DFT results

When Mo((CH3)3CN)2(N(CH3)2)(NH3) adsorbed on Mo/N-terminated β-Mo2N(001) is calculated with rev-vdW-DF2 (remark: the program warned about an electronic state; some starts fell apart, so it may be short-lived), the shortest bond from adsorbate Mo to surface Mo is 2.78 Å, the shortest bond from adsorbate N to surface Mo is 2.05 Å, the C-C bond length within the adsorbate is 1.54 Å, the longest Mo-N bond length within the adsorbate is 2.30 Å and the C-N bond length within the adsorbate is 1.47 Å.

When the MoO(C2H5)F3 adsorbate on Mo(110) is calculated with rev-vdW-DF2 (remark: some starts fell apart, so it may be short-lived), the shortest bond from adsorbate Mo to surface Mo is 2.59 Å, the shortest bond from adsorbate C to surface Mo is 2.50 Å, the shortest bond from adsorbate H to surface Mo is 2.00 Å, the shortest bond from adsorbate F to surface Mo is 2.09 Å, the shortest bond from adsorbate O to surface Mo is 2.06 Å and the Mo-C bond length within the adsorbate is 2.19 Å.